Calculated properties

orthorhombic MgPtTe2 [Immm, no. 71] by r²SCAN+rVV10 => cell volume per atom 26.9 Å³ per atom
Sr3Ag8Zn3 [C2/m] by r2SCAN meta-GGA => cell volume per atom 21.8 Å³ per atom
hexagonal Sc6RuIn2 [P-62m, no. 189] by r2SCAN meta-GGA => cell volume per atom 22.6 Å³ per atom
monoclinic Sc6BSe5 [C2/m, no. 12] by r2SCAN meta-GGA => cell volume per atom 19.6 Å³ per atom